We ran PBE on orthorhombic NaCuO (Cmme, No. 67) (keeping the AgCuO lattice) and found that its ⟨d_NN⟩ is 1.928 Å and its average Na-site bond length (2 nearest neighbors) is 2.174 Å.
When ilmenite-type LiNbO3 (R-3, No. 148) (-2.25% biaxial strain parallel to (0001), zero out-of-plane strain) is calculated with PBEsol, the ⟨d_NN⟩ is 1.914 Å, the distance from lithium to the closest atom in its first coordination shell is 2.072 Å and the longest Li bond length in the first coordination shell is 2.189 Å.